Compound & Symmetry & Case & Method & Remark & Formation enthalpy [eV atom⁻¹] \\
\hline
ordered Zr0.5Hf0.5O2 & I41/a & - & DFT-r2SCAN & - & -3.83 \\
cation-ordered rock salt Li3NbO4 & - & - & DFT (LDA) & doubtful: it includes the strain energy of another functional's geometry & -2.73 \\
Nb4VIr5 intermetallic & P4/mmm & - & DFT-HSE06 & doubtful: it includes the strain energy of another functional's geometry & -0.64 \\
Pd5Zn4Al intermetallic & P4/mmm & - & r2SCAN+SOC & doubtful: it includes the strain energy of another functional's geometry & -0.65 \\
Pd2Au7CuSn6 & Pm & - & vdW-DF3-opt2 & doubtful: it includes the strain energy of another functional's geometry & -0.16 \\
rubidium beryllium iodide RbBeI3 & C2/m & - & MS1 & doubtful: it includes the strain energy of another functional's geometry & -1.13 \\
Ga3TeSeS & Cm & - & DFT (LDA) & - & -0.52 \\
Pt4CuAl3 & Fmmm & - & DFT (LDA) & doubtful: it includes the strain energy of another functional's geometry & -0.88 \\
sodium silver chloride NaAg2Cl3 & I4/mmm & - & DFT-PBEsol & - & -0.90 \\
hafnium rhodium sulfide Hf3RhS6 & R-3 & - & r2SCAN+SOC & doubtful: it includes the strain energy of another functional's geometry & -1.56 \\
indium bismuth telluride InBi2Te4 & R-3m & two-dimensional structure, 1L & rVV10 & - & -0.16 \\
Nb2Ir2In intermetallic & P4/mbm & - & DFT-PBEsol & - & -0.39 \\
Sn3TeO4Br2 & Amm2 & - & DFT-HSE06 & - & -1.02 \\
Sc2Ag3Ga2 intermetallic & Cmmm & - & r2SCAN+D3(BJ)-ATM & doubtful: it includes the strain energy of another functional's geometry & -0.36 \\
YSc2Pd4Zn intermetallic & R-3m & - & DFT-HSE06 & doubtful: it includes the strain energy of another functional's geometry & -0.94 \\
Sr4Cu4Si7Ge & Cm & - & GAM & doubtful: it includes the strain energy of another functional's geometry & -0.06 \\